ordered Hf0.5Zr0.5O2 in Pc, monoclinic, V_O-Ga_Hf complex, polar orthorhombic phase, Hf and Zr in alternate (001) planes, charge +2, spin 1/2, on the O site with 2 Hf and 1 Zr at a mean 2.11 Å, about C1 symmetry, nucleus: Hf with 7 O at 2.01 to 2.41 Å, 2.41 Å from the atom with the most spin by DD-PBE0 on HSE06 geometries (remark: the isotropic part lacks core polarization) → isotropic ¹⁷⁷Hf hyperfine coupling a -9.00 MHz, axial ¹⁷⁷Hf hyperfine coupling b (A∥ = a + 2b) -0.62 MHz